Computed values

Formula	Space group	Case	Method	Remark	Result	experimental value
B1 indium monoarsenide (110)	-	thickness t = 12.0 Å	HSE06	doubtful: it includes the strain energy of another functional's geometry	surface formation energy 0.55 J/m2	InAs (F-43m): surface energy = 0.43 J/m² (single crystal, (110) face, indentation)
ordered Sr0.375Ca0.625	R-3m	neutral missing Sr atom (next to 3 Ca and 9 Sr), supercell of 32 atoms	r²SCAN	-	density of electronic states g(E) within roughly 0.4 eV on either side of the Fermi level 1.129 states/eV per atom	-
Mn2TiSe4	Cm	-	HSE06	-	calculated band gap 0.00 eV	-
BaMgAu	P31m	neutral Mg interstitial, 27-atom cell, from the pure elements	MACE-MPA-0 (machine-learned potential)	-	formation enthalpy 1.54 eV	-
Rb9BaCu2Sb4	Cm	close pair	LDA	doubtful	net spin magnetisation per cell 0.000 μ_B	-
PbMn2Cl6	P-31m	-	PET-OMat-S (machine-learned potential)	without LO-TO splitting	top zone-centre optical mode 240 cm⁻¹	-
ordered Cd0.5Zn1.5SnO4	R-3m	neutral Cd-on-Zn antisite, supercell of 28 atoms	r²SCAN+D3(BJ)	-	calculated widest DOS gap near the Fermi level E_F 0.975 eV; calculated energy separation between the highest filled and lowest empty states 0.975 eV	-
Bi2Sb4S4Te5	-	Ge replacing Bi (next to 2 S and 4 Te) in a sheet, 1 out of 4	HSE06	-	calculated widest DOS gap near the Fermi level E_F 0.778 eV; calculated energy separation between the highest filled and lowest empty states 0.231 eV; highest spin magnetic moment among all atomic sites 0.150 μ_B	-
Ti2RhSi2 (100)	P4/mbm	thickness t = 12.2 Å	PBEsol	-	WF 4.20 eV	-
wolframite-type magnesium wolframate (001)	-	thickness t = 9.9 Å	WC	-	ionization potential (IP) 7.17 eV	-
CaSn2Se3 (010)	C2/m	thickness t = 6.3 Å	PET-OMat-S (machine-learned potential)	-	surface formation energy 0.48 J/m2	-
Tl2RuCl2Br4	C2/m	(110) surface, 22.6 Å film	HSE06	-	net spin moment 0.22 μB/atom	-
BaP2O4H4	Ccce	F replacing O, 1 out of 16	r²SCAN+D3(BJ)	-	substitutional energy 1.68 eV	-
IrCo (001)	I4_1/amd	thickness t = 5.6 Å	PBEsol	-	WF 5.37 eV	-
K4Ru2OCl10 (tetrapotassium decachloro-μ-oxodiruthenate)	I4/mmm	Ca replacing K (12-fold site), 12.5% Ca-doped	HISS	doubtful: the cells may be in different spin or electronic states, so their differences needn't come from the stated change	calculated widest DOS gap near the Fermi level E_F 1.814 eV; calculated energy separation between the highest filled and lowest empty states 1.814 eV	-
IrCuAl2	Fm-3m	Ga replacing Al, 1 out of 16	HSE06	-	density of electronic states g(E) within roughly 0.4 eV on either side of the Fermi level 0.315 states/eV per atom	-